InGaZnO$_{4}$ in non-crystalline form, reaction In-O + H2S → In-SH + H-O of one molecule with one In-O bond, at one 2.09 Å bond picked for a low transition state, with the attacked In bonded to 5 O, and the leaving O to 1 Zn and 2 In at angles of 93° and 132° to the bond, in the product / r²SCAN+rVV10 (remark: a learned potential made the glass; other bonds change too; the molecule falls apart with next to no barrier) / partial charge of the attacked indium from Bader analysis: 1.84 e / partial charge (Bader) on the leaving O: -1.25 e / Bader charge on the S atom of the molecule: -0.68 e / QTAIM charge of the transferred H atom: 0.60 e
amorphous In2O3, reaction In-O + NH3 → In-NH2 + H-O of one molecule with one In-O bond, at one 2.16 Å bond picked as typical, with the attacked In bonded to 6 O, and the leaving O to 4 In at angles of 100°, 110° and 127° to the bond, at the transition state / r²SCAN+rVV10 (remark: a learned potential made the glass; other bonds change too) / partial charge of the attacked indium from Bader analysis: 1.92 e / partial charge (Bader) on the leaving O: -1.27 e / Bader charge on the N atom of the molecule: -1.46 e / QTAIM charge of the transferred H atom: 0.54 e